Computed values

[HSE] fluorite-type NiSi2, point defect Co_Si, 1 in every 32 substituted: DOS within ~0.4 eV of E_F = 0.195 states/eV per atom
[MACE-MPA-0+D3(BJ) (machine-learned potential)] Sb2OSSe [C2/m]: V/N = 22.4 A^3/atom